crystal, symmetry, case, method, remark, result
an isolated pair of neutral Pt and Au atoms, -, "lowest electronic state found, head-on collision, by centre-of-mass energy", scalar-relativistic ωB97M-V, not checked against measurements, distance of closest approach r0 at E = 300 eV 1.030 Å; distance of closest approach r0 at E = 1000 eV 0.787 Å; distance of closest approach r0 at E = 3000 eV 0.594 Å
α-quartz silicon dioxide, -, "(H(i)–Ga(Si)) defect complex, net spin 1 μB at charge +1 and 0 μB at charge 0", DD-r2SCAN, "such barriers missed their lab check, and real ones can be far lower", Marcus barrier for hole capture in charge state 0 0.01 eV
amorphous InGaZnO4 (cooled at 3 K/ps), -, "O atom (bonded to 1 In, 1 Ga and 1 Zn; to 1 In, 1 Ga and 2 Zn without the defect; 2.36 Å from the defect) at an O vacancy holding two H (charge 0; as two H on metals; the missing O was bonded to 1 In, 1 Ga and 2 Zn; nearest metals Ga at 1.9 Å, Zn at 2.2 Å, In at 2.4 Å, Zn at 2.5 Å and Ga at 3.5 Å)", LAK on r2SCAN geometries, such values missed their lab check; a learned potential made the glass, ¹⁷O NMR quadrupolar coupling parameter C_Q -2.57 MHz
the gas-phase dissociation GaMeCl2 → GaCl2 + CH3, -, -, B2GP-PLYP-D3(BJ)//ωB97X-D3(BJ), not checked against measurements, 0 K bond dissociation energy 3.17 eV
gas-phase dissociation Ti(OEt)4⁻ → Ti(OEt)3⁻ + OEt, -, -, ωB97M-V//ωB97X-D3(BJ), not checked against measurements; a structure keeps a stray imaginary mode, dissociation energy D_0 4.30 eV
gas-phase dissociative ionization e⁻ + pyrimidine → C4H3N2 (SMILES [c]1cncnc1) + H⁺ + 2 e⁻, -, -, ωB97M-V//ωB97X-D3(BJ), -, 0 K thermochemical limit for the reaction 18.38 eV
monoclinic hafnium dioxide, -, "(Si(Hf)–F(O)) defect complex, in its lowest form at each charge", HSE06, the supercell may bias an open shell's anisotropy; not checked against measurements, "lowest principal elastic dipole moment at charge 0 (positive sign: defect expands the lattice) -2.1 eV; median of the three elastic dipole tensor eigenvalues for the defect with charge 0 (positive when the crystal tends to expand) 1.6 eV; highest principal component of the elastic dipole tensor, P_max (charge state 0, positive for expansion of the host) 4.6 eV"
MoOCl2(a) → MoOCl(a) + Cl(a) on the Si-terminated (112) face of the tetragonal polymorph of MoSi2, -, -, optB88-vdW//rev-vdW-DF2, this method puts whole depositions too far uphill, "energy change of the surface reaction, each species adsorbed on its own -0.78 eV"
pristine Ru(0001), -, "Si atom (bonded to 2 Cl, and to 3 Ru of the surface) of intact adsorbed SiCl2, coverage 0.99 per nm²", PBEsol ΔSCF on r2SCAN+rVV10 geometries, "not checked against measurements; at best metastable, as a reacted form is lower", "Si 2p3/2 chemical shift from silicon bonded to 2 Cl in the free SiCl2 molecule, vacuum-referenced by adding the adsorbate-free surface's work function -3.89 eV"
Si(111) whose top-layer Si atoms each carry one H, -, "etch step (*Si)GeI3 + H(g) → *Si• + GeHI3(g) (H• breaking the last Ge-Si back bond, from the Ge side), 1.15 nm² cell", HSE06-D3(BJ)//r2SCAN+rVV10 with a CCSD(T) cluster correction, this method missed its lab check on barriers; semilocal DFT tends to lower or remove radicals' barriers, intrinsic barrier from the adsorbed state 0.32 eV; saddle-point energy relative to the separated reactants 0.34 eV
gas-phase EI fragmentation pathway SnF2Cl2 + e⁻ → SnFCl2 + F⁺ + 2e⁻, -, -, r2SCAN-D4//ωB97X-D3(BJ), not checked against measurements, 0 K thermochemical limit for the reaction 22.04 eV
gas-phase reaction GaH2(OMe) → GaH + MeOH, -, -, transition-state theory on ωB97M(2)//PBE0-D3(BJ), not checked against measurements, log10(k∞/s⁻¹) at 200 °C -12.8; log10(k∞/s⁻¹) at 300 °C -8.2; log10(k∞/s⁻¹) at 400 °C -4.9
Sr3Tl5, No. 63, "r2SCAN structure, axes b < a < c", r2SCAN + Boltzmann transport with a constant mean free path, this method missed its lab check; a component's sign depends on the scattering that is assumed, "ordinary RH (B ∥ a, B → 0, 295 K) -2.74 ×10⁻¹⁰ m³/C; ordinary RH at 295 K (H ∥ b, low-field limit, negative if electron-like) -6.55 ×10⁻¹⁰ m³/C; low-field ordinary Hall coefficient RH at 295 K for B ∥ c 0.459 ×10⁻¹⁰ m³/C; ordinary RH at 295 K (low-field limit, directional average, negative if electron-like) -2.94 ×10⁻¹⁰ m³/C"
"bare (010) surface of NiSi (space group Pnma, b < a and b < c)", -, "O atom (in Cl3OW; bonded to W, and to Si of the surface) of reacted WOCl4 (split into Cl3OW (on Ni and Si) and Cl (on Si)), coverage 0.89 per nm²", PBEsol ΔSCF on r2SCAN+rVV10 geometries, "not checked against measurements; the thin slab distorts; the surface is metastable, as it has a lower form; other products may be lower", ΔBE(O 1s) vs. O bonded to W in WOCl4(g) (adsorbate-free surface work function Φ added) -3.25 eV
the gas-phase reaction CF3C(O)CCOH → OHCCCO + CF3, -, -, a collision-limit estimate on r2SCAN-D4//PBE0-D3(BJ) with Lindemann falloff, not checked against measurements, upper-limit log10 k (k in s⁻¹) at 300 °C with 100 Pa of N2 as bath gas -3.5
bixbyite In2O3, Ia-3, "Al on In's site next to C on O's site, charge +2, on the In site with 6 O at 2.13 to 2.23 Å, atom: O with 1 C at 1.29 Å and 2 In at 2.26 to 2.40 Å, 1.3 Å from the defect", HSE06 ΔSCF on r2SCAN geometries, "such values missed their lab check; less sure, as charge may have moved towards the hole", O 1s XPS chemical shift relative to the defect-free host 2.98 eV